vdW-DF-cx gives SnPbGe4 in Imm2 a density of states within about 0.2 eV of the Fermi level of 0.158 states/eV per atom.

HSE06 gives SnPbSi in P3m1 a density of states within about 0.2 eV of the Fermi level of 0.095 states/eV per atom, a shear modulus (Hill average) of 24.34 GPa, a Young's modulus (Hill average) of 62.08 GPa, an elastic constant C11 of 81.54 GPa, an elastic constant C12 of 31.61 GPa and an elastic constant C13 of 25.42 GPa.

HSE06 gives NiInSn in Ima2 (remark: doubtful) a density of states within about 0.2 eV of the Fermi level of 0.360 states/eV per atom.

r²SCAN predicts that Ni2CuIn3 in Cmmm has a density of states within about 0.2 eV of the Fermi level of 0.423 states/eV per atom, a Drude plasma energy (mean over directions) of 5.575 eV and a resistivity times mean free path, ρλ (mean over directions) of 11.93 10⁻¹⁶ Ω m².

LDA+SOC predicts that RhRu in Pm-3m (keeping the RhAl lattice) has a density of states within about 0.2 eV of the Fermi level of 1.946 states/eV per atom and a mean Fermi velocity of 2.999 10⁵ m/s.

PBEsol+SOC predicts that HfFeIrZn in F-43m (keeping the TiFeIrZn lattice) has a density of states within about 0.2 eV of the Fermi level of 1.075 states/eV per atom, a largest spin moment on one atom of 0.744 μB and a largest orbital moment on one atom, in size of 0.053 μB.

PBEsol gives VTi2SiC4 in P3m1 a density of states within about 0.2 eV of the Fermi level of 0.351 states/eV per atom.

LDA predicts that YCdCu in I4mm has a density of states within about 0.2 eV of the Fermi level of 0.779 states/eV per atom and a mean Fermi velocity of 3.966 10⁵ m/s.

mBEEF predicts that SnMoS3Te in P3m1 has a density of states within about 0.2 eV of the Fermi level of 0.105 states/eV per atom.

MS1 predicts that 2H-TaS2 (+1.5% (0001) biaxial strain) has a density of states within about 0.2 eV of the Fermi level of 0.804 states/eV per atom.

SCAN+rVV10 predicts that BaZnGaSn2 in I-4m2 has a density of states within about 0.2 eV of the Fermi level of 0.205 states/eV per atom.

HSE06 predicts that ZrNb in Fd-3m has a density of states within about 0.2 eV of the Fermi level of 1.328 states/eV per atom and a mean Fermi velocity of 4.917 10⁵ m/s.

BLYP gives Rb2WOCl5 in I4mm (+0.75% axial strain in the [001] direction) a density of states within about 0.2 eV of the Fermi level of 0.443 states/eV per atom.

HSE06 gives PtAgCu in I4mm a density of states within about 0.2 eV of the Fermi level of 0.269 states/eV per atom.

PBEsol gives Mn5Mo in C2/m a density of states within about 0.2 eV of the Fermi level of 1.576 states/eV per atom, a spin polarisation near the Fermi level of 44.25 %, a shear modulus (Hill average) of 83.68 GPa, a Young's modulus (Hill average) of 226.1 GPa, a largest spin moment on one atom of 1.539 μB and a Poisson's ratio (Hill average) of 0.351.

LDA predicts that La3ZnIn2 in P4/mmm has a density of states within about 0.2 eV of the Fermi level of 0.850 states/eV per atom.